Calculations on the (10-11) Ni₂CuSn₄ surface [R-3m] (10.7 Å thick) with r2SCAN yield a WF of 4.47 eV.
With PBEsol+SOC, we obtain for the (100) YbMn₂Ge₂ surface [I4/mmm] (3.9 Å thick) a WF of 4.15 eV.
Calculations on Sn substituting for In (site 1 of 7) in a sheet of In7GaSe5S3 (1 in 14) with EV93 (remark: doubtful) yield a WF of 3.96 eV.
With PBEsol, we obtain for the (010) Ba₃Pd₂Cu₂ surface [C2/m] (8.7 Å thick) a WF of 2.51 eV.
Calculations on the (0001) surface of Cu3Si [P63/mmc] (10.2 Å film) with PBEsol yield a WF of 4.96 eV.
Calculations on the (001) SrMgAu surface [Pnma] (17.8 Å thick) with MS1 yield a WF of 2.43 eV.
With PBEsol+D3(BJ), we obtain for the (110) Sr₂Si surface [Pnma] (6.4 Å thick) a WF of 1.02 eV.
Calculations on the (110) Ba₂SrIn surface [I-4] (10.0 Å thick) with MS-B86bl yield a WF of 2.20 eV.
With PBEsol, we obtain for the (100) TiPd₅Cu₂ surface [I4/mmm] (3.9 Å thick) a WF of 4.93 eV.
Calculations on the (100) InAlSe₂ surface [I4/mcm] (12.2 Å thick) with PBEsol yield a WF of 5.04 eV.
With HISS, we obtain for the (10-10) Sr₂Ni₄GeSi surface [P-3m1] (10.5 Å thick) a WF of 3.28 eV.
Calculations on a free-standing 2D crystal of MnS₂ [P-3m1] (3-layer) with LDA yield a WF of 5.91 eV.
With r2SCAN, we obtain for the (10-10) ZrRh₃Zn₂ surface [P-3m1] (7.5 Å thick) a WF of 3.96 eV.
With r²SCAN+rVV10, we obtain for the (010) Ti₂VSi₂Ge surface [Cmmm] (6.4 Å thick) (remark: doubtful) a WF of 3.78 eV.
With HSE06, we obtain for the (110) MgScNi surface [P4/mmm] (9.0 Å thick) a WF of 3.56 eV.
With HSE06, we obtain for As substituting for Se (next to 3 Al) in a sheet of InAlSe3 (4.76% As) (remark: doubtful: a missing or small moment may come from starting with too little spin, or none) a WF of 6.83 eV.